Computed values

manganese copper oxide MnCu₂O₅ (C2/m, #12), Cu_{Mn}⁰ defect, 32-atom cell, from the pure elements by HSE06 hybrid DFT (remark: doubtful: it includes the strain energy of another functional's geometry) => defect formation energy 5.59 eV
TaNb14Mo (P4/mmm), neutral Nb vacancy (site 1 of 5), 32-atom cell, from the pure elements by r2SCAN meta-GGA => defect formation energy 2.98 eV
GaTi₃CN (P-3m1, #164), V_{Ti}⁰ defect (next to 6 N), 48-atom cell, from the pure elements by HSE06 hybrid DFT (remark: doubtful: it includes the strain energy of another functional's geometry) => defect formation energy 2.98 eV
lutetium aluminum niobium oxide Lu₂AlNbO₇ (Cm, #8), V_{Lu}⁰ defect, 33-atom cell, from the pure elements by HSE06 hybrid DFT => defect formation energy 13.99 eV